At the rev-vdW-DF2 level, the elementary step CH₃C(CH₂)C(CH₂)(CH₃)O* + * → CH₃C(CH₂)(O)C(CH₂)CH₂* + H* on Ru(10-11) (remark: not checked against measurements) shows a reaction energy (each species adsorbed separately) of -0.49 eV. According to rev-vdW-DF2, the decomposition of adsorbed cyclo[CH(SiCl₃)CHCHCHCH] to adsorbed cyclo[CH(SiCl₂)CHCHCHCH] and adsorbed Cl on Si-terminated tetragonal MoSi₂(112) (remark: not checked against measurements; the surface itself rearranges) has a reaction energy (each species adsorbed separately) of -1.03 eV. At the optB88-vdW//rev-vdW-DF2 level, the step in which adsorbed CH₃CCCCH₂ and adsorbed O react to give adsorbed CH₃CCCCH and adsorbed OH on Mo(110) (remark: not checked against measurements) shows a reaction energy (each species adsorbed separately) of 0.49 eV. At the RPBE//rev-vdW-DF2 level, the surface reaction Al(CH₃CH(CH₂)CH₃)3Cl(ads) → Al(CH₃CH(CH₂)CH₃)3(ads) + Cl(ads) on NiAl(110) with mixed Al/Ni termination (remark: this method puts whole depositions too far uphill) shows a reaction energy (each species adsorbed separately) of 0.07 eV. At the r2SCAN+rVV10 level, the reaction [C5HF6O2]* + Mo(CO)6 → [C5HF6O2]Mo(CO)5* + CO at a full inhibitor layer of hexafluoroacetylacetone (enol) (bound by Hhfac + OH* → C5HO2F6* + H2O; 2.7 per nm²) on a-Al₂O₃ (7.2 OH/nm²) (1.11 nm² cell) (remark: not checked against measurements; one patch of a glass that a learned potential made; the slab has a lower form) shows a reaction energy (from the separated reactants to the adsorbed products) of 0.87 eV and a reaction energy (from the separated reactants to the separated products) of 1.03 eV. At the optB88-vdW//rev-vdW-DF2 level, the reaction CH3CH(CH3)CH(CH3)CH3* → CH3CH(CH3)C(CH3)CH3* + H* on Al-terminated RuAl(100) (remark: not checked against measurements) shows a reaction energy (each species adsorbed separately) of 0.26 eV. At the optB88-vdW//rev-vdW-DF2 level, SiF₃CH₃(ads) → CH₃(ads) + SiF₃(ads) on Mo₃Si(110) with Si termination (remark: not checked against measurements) shows a reaction energy (each species adsorbed separately) of -0.22 eV. At the r2SCAN+rVV10//rev-vdW-DF2 level, SiHOH(ads) → OH(ads) + SiH(ads) on Mo₅Si₃(110) with Si termination (remark: not checked against measurements) shows a reaction energy (each species adsorbed separately) of 0.03 eV. At the optB88-vdW//r2SCAN+rVV10 level, the reaction [C4H10O3Si]H* + HfCp(NMe2)3 → [C4H10O3Si]Hf(C5H5)(NMe2)2* + HNMe2 (HfCp(NMe2)3 = (cyclopentadienyl)tris(dimethylamido)hafnium) at a full inhibitor layer of butyltrihydroxysilane (bound by Si(nBu)(OH)3 + OH* → SiC4H11O3* + H2O; 4.2 per nm²) on a-HfO₂ (6.7 OH/nm²) (1.19 nm² cell) (remark: not checked against measurements; one patch of a glass that a learned potential made; the reference layer relaxed to a lower form; the separated products may be too high) shows a reaction energy (from the separated reactants to the separated products) of -0.82 eV. At the rev-vdW-DF2 level, the reaction Pt(cyclo[CCHCHCHCH])(CH3)3* → Pt(CH3)3* + cyclo[CCHCHCHCH]* on Si-terminated PtSi(011) (axes b < a < c) (remark: this method puts whole depositions too far uphill) shows a reaction energy (each species adsorbed separately) of -0.49 eV. According to RPBE//rev-vdW-DF2, CH₃CH(CH₃)O ligand loss from Al(CH₃CH(CH₃)O)(CH₃)* to give Al(CH₃)* and CH₃CH(CH₃)O* on aluminum-terminated γ-TiAl(110) (remark: this method puts whole depositions too far uphill) has a reaction energy (each species adsorbed separately) of 0.22 eV. According to HSE06-D3(BJ)//r2SCAN+rVV10, the reaction N-H* + Ru(EtCp)(NC4H4) → N-Ru(NC4H4)* + EtCpH (Ru(EtCp)(NC4H4) = (ethylcyclopentadienyl)(pyrrolyl)ruthenium) on AlN(0001) with 3/4 ML NH₂ and 1/4 ML NH₃ on the top-layer Al atoms (1.00 nm² cell) (remark: not checked against measurements; the polar slab has an unscreened field) has a reaction energy (from the separated reactants to the adsorbed products) of -0.08 eV. According to r2SCAN+rVV10//rev-vdW-DF2, the reaction AlH(Me-amd)* → AlH* + Me-amd* on Rh(111) (Me-amd: N,N'-dimethylacetamidinate) (remark: this method puts whole depositions too far uphill; the slab's lower magnetic state isn't used) has a reaction energy (each species adsorbed separately) of 0.72 eV. According to rev-vdW-DF2, Co(tmeda)Cl₂* + AlI₃* → Co(tmeda)Cl* + AlClI₃* on the Al/Co-terminated CoAl(110) surface (tmeda: tetramethylethylenediamine) (remark: this method puts whole depositions too far uphill; an adsorbate has partly split) has a reaction energy (each species adsorbed separately) of 0.08 eV. At the rev-vdW-DF2 level, the reaction CN* → C* + N* on Si-terminated C54-TiSi2(111) (remark: not checked against measurements; the surface itself rearranges) shows a reaction energy (each species adsorbed separately) of -1.22 eV. According to r2SCAN+rVV10, the reaction O-[C4H12NSi]* + Ru(acac)3 → O-Ru(acac)2* + [C4H12NSi]acac (Ru(acac)3 = tris(acetylacetonato)ruthenium) at a full inhibitor layer of bis(dimethylamino)dimethylsilane (bound by SiMe2(NMe2)2 + H* → SiC4H12N* + C2H7N; 2.1 per nm²) on a-SiO₂ (4.1 OH/nm²) (1.45 nm² cell) (remark: not checked against measurements; one patch of a glass that a learned potential made; the slab has a lower form) has a reaction energy (from the separated reactants to the adsorbed products) of 2.06 eV and a reaction energy (from the separated reactants to the separated products) of 2.23 eV. At the optB88-vdW//r2SCAN+rVV10 level, the reaction pyridine → C5H4N* + H* (by C-H scission) on clean Cu(111) surface (0.88 nm² cell) (remark: not checked against measurements) shows a reaction energy (from the separated reactants to the adsorbed products) of -0.32 eV. According to rev-vdW-DF2, the reaction C5H6* → C5H5* + H* on the Si-terminated CoSi₂(111) surface (remark: not checked against measurements) has a reaction energy (each species adsorbed separately) of 0.12 eV. According to RPBE//rev-vdW-DF2, the elementary step CH₃CH₂C* + * → CH₃CHC* + H* on Pt(111) (remark: not checked against measurements) has a reaction energy (each species adsorbed separately) of 0.46 eV. At the optB88-vdW//r2SCAN+rVV10 level, the reaction [C2H3O2]* + MoO2Br2 → Br* + [C2H3O2]MoO2Br* at a full inhibitor layer of acetic acid (bound by AcOH → C2H3O2* + ½ H2; 5.6 per nm²) on bare TiN(100) (1.78 nm² cell) (remark: not checked against measurements; in the adsorbed product the ligand only bridges to the surface) shows a reaction energy (from the separated reactants to the adsorbed products) of -0.21 eV. According to RPBE//rev-vdW-DF2, the reaction Mo(N(CH3)2)* → Mo(CH3NCH2)* + H* on Mo/N-terminated β-Mo2N(001) (remark: this method puts whole depositions too far uphill) has a reaction energy (each species adsorbed separately) of 0.14 eV. At the optB88-vdW//rev-vdW-DF2 level, loss of one H atom from adsorbed SiH₃CH₃ to the surface, forming SiH₂CH₃* and H*, on Si-terminated NbSi₂(10-12) (remark: not checked against measurements) shows a reaction energy (each species adsorbed separately) of -0.60 eV. According to optB88-vdW//r2SCAN+rVV10, the reaction O-H* + GeH4 → O-GeH3* + H2 on amorphous Si2N2O with 1.7 NH2, 3.4 OH and 3.4 NH per nm² (1.18 nm² cell) (remark: not checked against measurements; its edge-sharing tetrahedra may be unusually reactive; one patch of a glass that a learned potential made; the slab has a lower form) has a reaction energy (from the separated reactants to the adsorbed products) of -0.34 eV, a reaction energy (from the separated reactants to the separated products) of -0.25 eV and a desorption energy of the gaseous product of 0.09 eV. At the r2SCAN+rVV10 level, the reaction N-H* + MoO2Cl2 → N-MoO2Cl* + HCl at a full inhibitor layer of trichloro(propyl)silane (bound by Si(nPr)Cl3 + H* → SiC3H7Cl2* + HCl; 2.6 per nm²), less one molecule per cell, on amorphous Si₃N₄ with 4.3×10¹⁴ cm⁻² NH₂ and 4.3×10¹⁴ cm⁻² NH (1.16 nm² cell) (remark: not checked against measurements; its edge-sharing tetrahedra may be unusually reactive; one patch of a glass that a learned potential made; the slab has a lower form) shows a reaction energy (from the separated reactants to the separated products) of 0.17 eV. According to RPBE//rev-vdW-DF2, Ta(NH₂)I* → Ta(HI)(NH)* on the N-terminated ε-TaN(10-11) surface (remark: this method puts whole depositions too far uphill) has a reaction energy (each species adsorbed separately) of 1.82 eV. According to optB88-vdW//r2SCAN+rVV10, the reaction aniline → NHPh* + H* (by N-H scission) on hydroxylated hexagonal La2O3(0001), with 10.0 OH per nm² (1.20 nm² cell) (remark: not checked against measurements; the product is barely a minimum; the slab has a lower form; the surface has many forms, and lower ones may exist) has a reaction energy (from the separated reactants to the adsorbed products) of -0.71 eV. At the r2SCAN+rVV10//rev-vdW-DF2 level, WOF₃* → WOF₂* + F* on the Si-terminated tetragonal WSi₂(112) surface (remark: this method puts whole depositions too far uphill) shows a reaction energy (each species adsorbed separately) of -0.62 eV. At the RPBE//rev-vdW-DF2 level, CH₂CC(ads) → CHCC(ads) + H(ads) on Si-terminated IrSi(011) (axes b < a < c) (remark: not checked against measurements) shows a reaction energy (each species adsorbed separately) of 0.83 eV. According to rev-vdW-DF2 on r2SCAN+rVV10 geometries, the reaction Si-H + HF → Si-F + H2 of one molecule with one Si-H bond in Si₄₀C₄₄H₆₀ model of a-SiC:H at 42 at% H (at one 1.49 Å bond picked for a low transition state, with the attacked Si bonded to H at 1.49, C at 1.85, C at 1.93 and C at 1.97 Å, and the leaving H to 1 Si) (remark: the same calculation in r2SCAN+rVV10 missed its lab check on reaction energies; the glass is a bond-switching model) has a reaction energy (from the free gas and the empty glass, with the by-product removed to the gas, negative if favourable) of -1.32 eV. According to RPBE//rev-vdW-DF2, the reaction Rh(C2H4)2(Cp)* → Rh(cyclo[CCHCHCHCH])(C2H4)2* + H* on Al/Rh-terminated RhAl(110) (remark: this method puts whole depositions too far uphill) has a reaction energy (each species adsorbed separately) of 0.09 eV. According to optB88-vdW//rev-vdW-DF2, CH₃CHO* ⟶ CH₃CO* + H* at the Ni-terminated (100) facet of δ-phase Ni₂Si (lattice constants b < a < c) (remark: not checked against measurements) has a reaction energy (each species adsorbed separately) of -0.14 eV. At the rev-vdW-DF2 level, the surface reaction CoH(PF₃)₄* + H* ⟶ Co(PF₃)₄* + H₂* on the Co/Si-terminated CoSi(100) slab (remark: this method puts whole depositions too far uphill) shows a reaction energy (each species adsorbed separately) of -0.31 eV.